Calculated properties

DFT (r2SCAN) gives TaW14Mo in Cmmm, no. 65 a cell volume per atom of 16 A^3/atom.